Simulation summary

Calculations on the (1-10) surface of PbGe12Si11O48 (P1) with DFT (r2SCAN) (remark: may be polar) yield a surface energy of 1.6 J/m².
With r2SCAN, against HSE06's band edges, we obtain for Zn at the Ga position in tetragonal MgGa$_{2}$SiN$_{4}$ (#121) a defect's deepest level, from the nearer band edge of 1.02 eV and a defect's acceptor level, above the valence-band top of 1.02 eV.